Calculated properties

Task: estimate the MVS result for the (11-20) surface of corundum-type Ti2O3 in R-3c (10.1 Å film).
Answer: electron affinity 3.65 eV